Task: estimate the PBEsol result for NbKO3 (#221) (remark: doubtful: two programs disagree under PBEsol).
Answer: optical constant k at λ = 193 nm 0.531

Q: What does r2SCAN give for RhPbO3 (#194) (on the lattice of BaRhO3) (remark: doubtful)?
A: The optical constant k at λ = 193 nm is 1.982.